At the PET-MAD-S 1.6 (machine-learned potential) level, TaNb2Si3C6 (No. 156) shows a bulk modulus of 203 GPa.
At the MACE-MPA-0 (machine-learned potential) level, CrPd4 (I4/m) (remark: not the ground state) shows a bulk modulus of 150 GPa.
According to MACE-MPA-0 (machine-learned potential), Ba3SrHf2Se4S4 (No. 1) has a bulk modulus of 28 GPa.
According to PET-OMat-S (machine-learned potential), MnReGa2Si2 (manganese rhenium gallium silicide) (No. 74) has a bulk modulus of 168 GPa.
At the PBEsol level, Au4Ca4Bi3Sb (gold calcium bismuth antimonide) (No. 215) shows a bulk modulus of 61 GPa.
At the PBEsol level, Al2In2GaN5 (aluminum indium gallium nitride) (No. 166) shows a bulk modulus of 217 GPa.
At the PBEsol level, Ga8PAs3Sb4 (No. 160) shows a bulk modulus of 60 GPa.
At the PET-OMAD-S (machine-learned potential) level, Cs2K2Cu3Ag intermetallic (No. 25) shows a bulk modulus of 11 GPa.
At the PBEsol level, Ba9Te2Se (No. 12) shows a bulk modulus of 12 GPa.
At the PET-MAD-S 1.6 (machine-learned potential) level, W4PdSi5 (P4/mmm) shows a bulk modulus of 217 GPa.
According to HSE06, Cu2GaAl intermetallic (No. 12) has a bulk modulus of 98 GPa.
At the PET-OMat-S (machine-learned potential) level, SrPtCuZn (R3m) shows a bulk modulus of 52 GPa.